| Compound | Symmetry | Case | Functional | Remark | Distance from the Ru atom to its nearest neighbour, O (charge +6) [Å] | Displacement of the Ru atom from the lattice site (charge +6) [Å] | Distance from the Ru atom to its nearest neighbour, O (charge +5) [Å] | Displacement of the Ru atom from the lattice site (charge +5) [Å] |
|---|---|---|---|---|---|---|---|---|
| tetragonal BaTiO₃ | P4mm | Ru incorporated on the Ba sublattice | HSE06 | the perfect host is probably unstable at 0 K; this charge state isn't settled | 1.59 | 1.10 | 1.60 | 1.08 |